## orthorhombic RhIrPd [Pmmn, No. 59]
r2SCAN results
unscreened plasma energy of free electrons: 6.62 eV
least unscreened plasma energy over polarisations: 5.85 eV
plasmonic quality −ε1/ε2 at 633 nm: 1.1
sunlight absorbed by an opaque piece: 18 %
daylight through a 10 nm film: 12 %
width of hyperbolic range: 0.00 eV

## MgZr5Ni6 [Immm]
r2SCAN results
unscreened plasma energy of free electrons: 3.22 eV
least unscreened plasma energy over polarisations: 2.70 eV
lowest plasmon: 13.97 eV
sunlight absorbed by an opaque piece: 43 %
daylight through a 10 nm film: 28 %
width of hyperbolic range: 0.00 eV

## cubic Ca4Pt7Ge6 [Im-3m, No. 229]
r2SCAN results
unscreened plasma energy of free electrons: 2.92 eV
lowest plasmon: 15.89 eV
sunlight absorbed by an opaque piece: 41 %
daylight through a 10 nm film: 21 %
mean interband ε2 from 800 to 2500 nm: 45

## Y3Au4Zn4 [Immm]
r2SCAN results
unscreened plasma energy of free electrons: 4.86 eV
least unscreened plasma energy over polarisations: 3.79 eV
lowest plasmon: 12.55 eV
plasmonic quality −ε1/ε2 at 633 nm: 0.94
sunlight absorbed by an opaque piece: 31 %
daylight through a 10 nm film: 40 %

## Pd12Al3Bi [P4/mmm]
r2SCAN results
unscreened plasma energy of free electrons: 3.47 eV
least unscreened plasma energy over polarisations: 3.06 eV
plasmonic quality −ε1/ε2 at 633 nm: 0.19
sunlight absorbed by an opaque piece: 37 %
daylight through a 10 nm film: 16 %
width of hyperbolic range: 0.00 eV

## ScIrGa2 [P21/m]
r2SCAN results
unscreened plasma energy of free electrons: 4.85 eV
least unscreened plasma energy over polarisations: 4.45 eV
lowest plasmon: 16.23 eV
plasmonic quality −ε1/ε2 at 633 nm: 0.27
sunlight absorbed by an opaque piece: 42 %
daylight through a 10 nm film: 32 %

## LaRhPtAl5 [Imm2]
r2SCAN results
unscreened plasma energy of free electrons: 4.81 eV
least unscreened plasma energy over polarisations: 3.99 eV
lowest plasmon: 15.01 eV
plasmonic quality −ε1/ε2 at 633 nm: 0.07
sunlight absorbed by an opaque piece: 40 %
daylight through a 10 nm film: 25 %

## monoclinic Ba2ScMg2Bi4 [C2/m, No. 12]
r²SCAN+rVV10 results
unscreened plasma energy of free electrons: 2.30 eV
least unscreened plasma energy over polarisations: 0.88 eV
lowest plasmon: 10.70 eV
sunlight absorbed by an opaque piece: 59 %
daylight through a 10 nm film: 33 %
width of hyperbolic range: 0.45 eV

## MgAu2Zn [P4/mmm]
r2SCAN results
unscreened plasma energy of free electrons: 8.55 eV
least unscreened plasma energy over polarisations: 8.33 eV
plasmonic quality −ε1/ε2 at 633 nm: 0.85
sunlight absorbed by an opaque piece: 19 %
daylight through a 10 nm film: 17 %
width of hyperbolic range: 0.00 eV

## orthorhombic Au2CuGa [Amm2, No. 38]
r2SCAN results
unscreened plasma energy of free electrons: 7.61 eV
lowest plasmon: 11.82 eV
plasmonic quality −ε1/ε2 at 633 nm: 0.94
sunlight absorbed by an opaque piece: 27 %
daylight through a 10 nm film: 26 %
width of hyperbolic range: 0.00 eV

## monoclinic Ca2Rh2B [C2/c, No. 15]
r2SCAN results
unscreened plasma energy of free electrons: 3.09 eV
least unscreened plasma energy over polarisations: 2.43 eV
lowest plasmon: 11.08 eV
sunlight absorbed by an opaque piece: 48 %
daylight through a 10 nm film: 31 %
width of hyperbolic range: 0.00 eV

## tetragonal HfTiZn [I4mm, No. 107]
r2SCAN results
unscreened plasma energy of free electrons: 3.89 eV
least unscreened plasma energy over polarisations: 3.09 eV
lowest plasmon: 15.31 eV
sunlight absorbed by an opaque piece: 45 %
daylight through a 10 nm film: 17 %
width of hyperbolic range: 0.00 eV